First-principles data

Compound & Space group & System & Method & Remark & Result \\
\hline
rock-salt magnesia & - & Sn_Mg defect, charge +1, spin 1/2, about Oh symmetry, nucleus: O with 5 Mg at 2.07 to 2.16 Å and 1 Sn at 2.18 Å, 2.18 Å from the atom with the most spin, mean of 6 alike & HSE06 & this charge is never the stable one & isotropic ¹⁷O hyperfine coupling a -118 MHz; axial ¹⁷O hyperfine coupling b (A∥ = a + 2b) -14.3 MHz; quadrupole coupling eQVzz/h of ¹⁷O -1.63 MHz; field-gradient asymmetry η 0.00; net spin on the atom (in its Voronoi cell) 0.092 electrons; net s spin on the atom (in its PAW sphere) 0.013 electrons \\
Si(110):H (1 H per top Si) & - & etch step (*Si)(*SiH)2Si• + HBr(g) → (*Si)(*SiH)2SiBr + H(g) (the dangling bond taking Br from HBr), 1.25 nm² surface cell & r2SCAN+rVV10 & its k-points omit Γ, so the gap may be too wide & highest occupied level of the slab (before the step, relative to vacuum) -5.07 eV; lowest unoccupied level of the slab (before the step, relative to vacuum) -3.87 eV; highest occupied level of the slab (after the step, with any gaseous product gone, relative to vacuum) -5.47 eV; lowest unoccupied level of the slab (after the step, with any gaseous product gone, relative to vacuum) -3.39 eV \\
Si2CN4 & Aea2 & interstitial Mo & HSE06 & - & distance from the Mo atom to its nearest neighbour, N (charge +3) 2.12 Å; distance from the Mo atom to its nearest neighbour, N (charge +2) 2.03 Å; distance from the Mo atom to its nearest neighbour, N (charge +1) 1.99 Å; distance from the Mo atom to its nearest neighbour, N (charge 0) 2.01 Å; distance from the Mo atom to its nearest neighbour, C (charge -1) 2.10 Å; distance from the Mo atom to its nearest neighbour, C (charge -2) 2.04 Å \\
reaction Al(CH3CH(CH2)CH3)3* → Al(CH3CH(CH2)CH3)2* + CH3CH(CH2)CH3* on Al/Ni-terminated NiAl(110) precovered with 2.4 Me-amd per nm² & - & 1.64 nm² cell, Me-amd: N,N'-dimethylacetamidinate & rev-vdW-DF2 & the layer rearranges into a higher form than its reference, and a lower one may exist & Al-C distance in the transition state (breaking bond) 2.57 Å; magnitude of the transition state's imaginary frequency (rigid slab) 34 cm-1; net Bader charge on the adsorbate in the transition state -0.28 e; zero-point correction to the forward barrier 0.05 eV \\
SiCl₂I* → SiClI* + Cl* on the Ni/Si-terminated NiSi(010) surface (lattice parameters b < a < c) & - & - & rev-vdW-DF2 & not checked against measurements & reaction energy (each species adsorbed separately) -0.79 eV \\
Ga7AlAs8 & F-43m & B on Ga's site, an ordered alloy, on the 4a site with 4 As neighbours at a mean 2.46 Å, with the pure elements as reservoirs & HSE06 & not checked against measurements & formation energy with Fermi level in mid gap 1.70 eV; most stable charge with Fermi level in mid gap 0.00 e; formation energy with Fermi level at valence band top (charge 0) 1.70 eV \\
m-HfO₂(010) between two Mo(110) contacts (5.6 extra O/nm²) & - & O atom (bonded to 1 Hf at 2.10 Å and 3 Mo at 2.11 to 2.29 Å; 2.2 Å from the defect's centre; 1.5 Å into the monoclinic HfO2(010) from the electrode's outer plane) at an O vacancy (1.7 Å into the monoclinic HfO2(010) from the electrode's outer plane) in a stack & r2SCAN ΔSCF & atoms' shifts narrowly missed their lab check; one small model of the interface & core-level O 1s binding-energy shift (relative to the same atom without the defect) 0.20 eV \\
4H polytype SiC(11-20), adsorbed Br coverage 1.9 nm⁻² on the initially clean surface & - & reaction Br(g) → Br(surface), 1.07 nm² surface cell & RPBE//r2SCAN+rVV10 & r2SCAN+rVV10 missed its lab check on metals & mean reaction energy (from zero up to this coverage) -2.49 eV \\